Simulation summary

crystal, symmetry, system, method, remark, total magnetic moment per cell [μB], maximum local spin moment [μB]
MgO, Pm-3n, "magnesium-site gold (Au_{Mg}), 1 in 12", LDA, -, 1, 0.337
GeSi3O8, Immm, "silicon-site bismuth (Bi_{Si}) (site 1 of 2), 1 in 9", GGA-PBEsol, doubtful, 0.333, 0.053
Bi2V2O7Cl, P1, close pair, r2SCAN+rVV10, -, 2, 1.351
Y3ScIn2N6, Pmmm, "neutral indium vacancy (V_{In}), 24-atom cell", GGA-PBEsol, "doubtful: the moment doesn't fit the electron count, so bands are partly filled on this k-mesh", 2.604, 0.400